crystal  case  functional  remark  result
Cu-for-Si substitution at the CSL interface of tetragonal WSi₂(110) and WC-type TaN(0001) (Ta-terminated)  substituting on the most open Si site, one solute atom per 0.71 nm², matched at 4:9 surface cells, rotated by 0.2°, TaN strained by 3.1% and 2.3%  r2SCAN  not checked against measurements; an idealized interface, with no sites tried inside the TaN  bulk-to-segregation-site energy difference for the solute, substitutional in bulk WSi₂ as reference (negative = exothermic segregation) -0.34 eV
Cu-on-Si substitution at the tetragonal-WSi₂(110)/3C-SiC(111) coincidence interface, Si-terminated on the SiC side  one solute atom per 0.71 nm², matched at 4:9 surface cells, rotated by 0.2°, SiC strained by -1.7% and -2.5%  RPBE  not checked against measurements; an idealized interface, with no sites tried inside the SiC  ΔE_seg for the lowest-energy segregation site, bulk WSi₂ substitutional reference (negative = attractive) 0.23 eV
Si substituting for W at the (211) twin boundary in C11b WSi2  substituting on the most open W site, one antisite atom per 0.85 nm²  r2SCAN  not checked against measurements  bulk-to-segregation-site energy difference for the solute, substitutional in bulk WSi₂ as reference (negative = exothermic segregation) -1.65 eV